Simulation summary

Cd2SnS2Se (I4mm), Ga substituting for Sn, 1 in 5; DFT (PBEsol); mean density of states in a window of roughly ±0.4 eV centred on EF: 0.120 states/eV per atom
TiNbO4 (Cmmm), (010) surface, 3.4 Å film; DFT (PBE); theoretical Eg: 0.00 eV
N₆Sc₅Y (C2/m), (100)-oriented surface, 6.9 Å thick layer; r2SCAN meta-GGA; ionisation energy: 3.87 eV
Al₂AsSb (P3m1); DFT (PBEsol) (remark: doubtful: the gap is so narrow that the bands may be inverted); hole effective mass mh* harmonically averaged over directions: 0.188 m_e